| compound | case | theory | remark | result |
|---|---|---|---|---|
| hexagonal BN | C<sub>N</sub>-V<sub>B</sub> complex, charge state -1, total spin S = 1/2, near-C1 symmetry, experimental lattice constants | r2SCAN on HSE06 geometries | a lower, rearranged state exists | net spin on all the B atoms 0.18 electrons; net spin on all the C atoms 0.61 electrons; net spin on all the N atoms 0.21 electrons |
| β-SiC | B<sub>C</sub>-B<sub>Si</sub> complex, 3C polytype, q = -1, S = 1/2, near-C3v symmetry | DD-PBE0 on HSE06 geometries | - | net spin on all the B atoms 0.58 electrons; net spin on all the C atoms 0.30 electrons; net spin on all the Si atoms 0.12 electrons |